Zn4SeTe3 (space group I-42m) | SCAN | calculated smallest valence-to-conduction band gap at the same k-point: 1.513 eV
trigonal Bi1 Ga1 O4 (space group P3_121), biaxially strained by +1.5% in the (0001) plane | HSE06@PBE | calculated electronic band gap: 2.40 eV
trigonal ordered MoSe1.5Te0.5 (space group P3m1), -0.5% uniaxial strain parallel to [11-20] | PBE+D3(BJ) | strain energy: 0.268 meV/atom | uniaxial stress (+ tensile, − compressive): -0.830 GPa
HfGe2SiO8 (space group Pm) | vdW-DF2 | harmonic mean of the directional hole effective masses: 1.684 m₀